Calculated properties

We ran optPBE-vdW on neutral Va_Au (site 3 of 3) in CuAg6Au5 (Immm) (36-atom cell, from the pure elements) (remark: doubtful: it includes the strain energy of another functional's geometry) and found that its formation energy is 0.8 eV. We ran HSE06 hybrid DFT on CoV2BaO8 (10-10) (P-3) (4.5 Å film) and found that its net magnetic moment is 0.1 μB per atom.